DFT results

DD-RSH-CAM predicts that Gd incorporated on the Zr sublattice in ferroelectric orthorhombic zirconium(IV) oxide (remark: this method missed its lab check; 4f levels left out) has a (+/-) CTL above the VBM of 1.47 eV and a (+/-) CTL below the CBM of 5.00 eV. r2SCAN+rVV10 predicts that Pca2_1 HfO₂:(La,Sc) with 6.25% La and 6.25% Sc on the cation sublattice and 3.12% charge-compensating V_O on the O sublattice (stress-free, one quasi-random Hf28La2Sc2O62 cell, uniform polarization reversal with oxygen crossing the cation planes, through Pbcm) (remark: not checked against measurements) has a polarization reversal barrier of 144.4 meV per formula unit, an end-point energy difference of the switching path (final minus initial) at fixed dopant arrangement of -4.5 meV per formula unit and a switched charge density along c divided by two (Ps) of 66.1 μC/cm2. scalar-relativistic MP2 gives the isolated neutral He–Fe diatomic system (lowest electronic state found, head-on collision, by centre-of-mass energy) (remark: not checked against measurements) a r_min(E = 1000 eV) of 0.219 Å and a r_min(E = 3000 eV) of 0.1177 Å. HSE06 on r2SCAN geometries gives a Zn atom (bonded to 3 O; to 4 O without the defect; 3.90 Å from the defect) at an O vacancy holding one H (charge -1; as H on metal; the missing O was bonded to 4 Zn; nearest metals Zn at 1.8 Å, Zn at 1.8 Å, Zn at 2.2 Å, Zn at 2.7 Å and Zn at 3.3 Å) in amorphous Ga-Zn oxide (Ga:Zn = 1:5) (remark: such values missed their lab check; a learned potential made the glass; metals trap two of the electrons, and in HSE06 such forms are almost never as stable as charge +1) a ⁶⁷Zn quadrupolar coupling constant C_Q of 7.9 MHz. r2SCAN on HSE06 geometries gives N incorporated on the O sublattice in cubic yttrium sesquioxide (Ia-3, #206) (charge 0, spin 1/2, about C1 symmetry, nucleus: O with 4 Y at 2.22 to 2.34 Å, 4.6 Å from the atom with the most spin) an eQV_zz/h at the ¹⁷O nucleus of -0.73 MHz and a ∫(ρ↑ − ρ↓) dV over the atom's Voronoi cell of 0.020 electrons. HSE06 gives antisite N on the B sublattice in cubic boron nitride (in its lowest form at each charge) (remark: not checked against measurements) a (+2/+1) charge transition level above the VBM at -1.5% hydrostatic volume change of 1.586 eV, a (+2/+1) charge transition level above the VBM at +1.5% hydrostatic volume change of 1.480 eV, an Ev-referenced +2/+1 charge-state transition energy at -2% biaxial strain in the (001) plane, most favourable orientation of 1.531 eV, an Ev-referenced +2/+1 charge-state transition energy at +2% biaxial strain in the (001) plane, most favourable orientation of 1.238 eV, a thermodynamic transition level (+2/+1) relative to the valence band maximum, uniaxial stress along [110] giving -1% strain, energetically preferred orientation of 1.433 eV and a thermodynamic transition level (+2/+1) relative to the valence band maximum, uniaxial stress along [110] giving +1% strain, energetically preferred orientation of 1.383 eV. HSE06 + a hydrogenic model with r2SCAN's band mass predicts that interstitial K in zinc-blende GeSi (F-43m) (remark: a lower state may be missing; this method missed its lab check) has a (+/0) CTL above the VBM of 1.07 eV and a (+/0) CTL below the CBM of 0.02 eV. RPBE//rev-vdW-DF2 gives CCHC on I/Rh(111) at an I precoverage of 4.0 atoms/nm² (1.01 nm² cell) (remark: the same calculation in rev-vdW-DF2 missed its lab check on clean surfaces) a formation energy referenced to gas-phase CH₄ and H₂ of 5.60 eV and a change in E_ads with respect to the pristine surface (positive = less strongly bound) of 0.70 eV. LAK on r2SCAN geometries predicts that a Ga atom (bonded to 4 O at 1.81 to 1.90 Å) in a-InGaZnO (In:Ga:Zn = 5:1:6) (defect-free, quenched sample 1) (remark: such values missed their lab check; a learned potential made the glass) has a NQCC C_Q for Ga-71 of 19.9 MHz. HSE06 on r2SCAN geometries gives an O atom (bonded to 2 In and 1 Ga; 2.99 Å from the defect) at interstitial H (charge -1; as H on metal; nearest metals In at 1.9 Å, In at 1.9 Å, Zn at 2.9 Å, Ga at 3.1 Å and Zn at 3.7 Å) in amorphous InGaZnO₄ cooled from the melt at 270 K/ps (remark: such values missed their lab check; a learned potential made the glass; usually not the lowest form at this charge) an electric quadrupole coupling constant C_Q of the O-17 nucleus of 5.79 MHz. transition-state theory on r2SCAN+rVV10 gives the reaction [C2H5O]* + Ru(dmbd)(CO)3 → [C2H5O]Ru(dmbd)(CO)2* + CO (Ru(dmbd)(CO)3 = tricarbonyl(2,3-dimethylbutadiene)ruthenium) at a full inhibitor layer of ethanol (bound by EtOH → C2H5O* + ½ H2; 5.7 per nm²), less one molecule per cell, on Ru(0001) (clean surface) (1.57 nm² cell, gas at 10 Pa) (remark: not checked against measurements; with estimated vibrations) an Ea for desorption of the gaseous product (Arrhenius, 250 °C) of 1.28 eV, a lg(A/s⁻¹), desorption of the gaseous product, T = 250 °C of 15.0 and a log10(k_des/s⁻¹) of the gaseous product at 250 °C of 2.7. PBE0-D3(BJ) gives the gas-phase reaction In(iPr-fmd)3 + NH3 → In(NH2)(iPr-fmd)2 + HiPr-fmd (iPr-fmd: N,N'-diisopropylformamidinato) an imaginary frequency of the transition state (absolute value) of 747 cm⁻¹, a N-H distance of the breaking bond at the TS of 1.355 Å, an In-N distance of the breaking bond at the TS of 3.392 Å, a forming N-H bond length in the transition state of 1.208 Å and a forming In-N bond length in the transition state of 2.185 Å. ωB97M-V//ωB97X-D3(BJ) predicts that the removal of one chlorine atom from an isolated HfCl₂(NH₂) molecule to leave HfCl(NH₂) (remark: not checked against measurements; the spin-orbit correction may lower a closed shell slightly too much) has a bond cleavage energy at 0 K of 5.14 eV. ωB97M-V//ωB97X-D3(BJ) gives gaseous Mo(cod) (name: (1,5-cyclooctadiene)molybdenum) (remark: not checked against measurements) an IP_vert of 6.17 eV. PBEsol gives Sr₂TiO₄ (Ruddlesden-Popper) ((001) film at +0.5% biaxial strain, space group I4/mmm, the ideal Ruddlesden-Popper cell's axes a ≤ b, single domain at 0 K and fixed strain) (remark: the same calculation in r2SCAN+rVV10 missed its lab check) an out-of-plane differential permittivity averaged over fields from −1 to +1 MV/cm of 19.3, an induced OOP polarization at a bias field of 1 MV/cm of 1.62 μC/cm2 and a stored energy density at an out-of-plane field of 1 MV/cm of 0.81 J/cm³. harmonic transition-state theory on optB88-vdW//rev-vdW-DF2 predicts that H atom transfer from adsorbed SiHCH3 to the Si-terminated Mo3Si(110) surface, leaving SiCH3* (remark: the same calculation in rev-vdW-DF2 missed its lab check on barriers) has a log10 kf(200 °C) in s⁻¹ of 10.1, a log10 kf(300 °C) in s⁻¹ of 10.8 and a log10 kf(400 °C) in s⁻¹ of 11.2.